Simulation summary

## LaIr2Ge (space group I41/amd), neutral antisite La on the Ir sublattice (site 2 of 3), 32-atom simulation cell
optPBE-vdW results
DOS within ~0.4 eV of EF: 0.436 states/eV per atom

## iron distannide (FeSn2) (space group I4/mcm), Nb atom occupying a Fe lattice site, 12.5% Nb-doped
TASK results
remark: not the ground state
DOS within ~0.4 eV of EF: 0.528 states/eV per atom
spin polarisation in the vicinity of the Fermi level: -32.95 %
total magnetization of the cell: 17.01 μ_B
max. atomic spin moment ms: 2.962 μ_B

## Hf2Zr2Ir2CoNi (space group P-4m2)
r2SCAN results
DOS within ~0.4 eV of EF: 0.680 states/eV per atom
spin polarisation in the vicinity of the Fermi level: 7.45 %
max. atomic spin moment ms: 1.735 μ_B
formation energy referenced to the F-43m phases of HfZrIrCo and HfZrIrNi: 2.631 meV/atom

## BaRhCoSn2 (space group P4/nmm)
PBEsol results
DOS within ~0.4 eV of EF: 0.868 states/eV per atom